Compound & Space group & System & Theory & Offset of occupied surface levels above the VB edge [eV] & Scalar surface stress ½ Tr f (positive if tensile) [N/m] \\
\hline
(100) SnF3 surface & Fm-3m, #225 & F termination above Sn2F4 & r2SCAN & 0.21 & 0.9 \\